formula	space group	theory	bulk modulus [GPa]
orthorhombic CdIn₃GeN₅	C222₁	r2SCAN	148
Hf₂AlN MAX phase	-	r2SCAN	166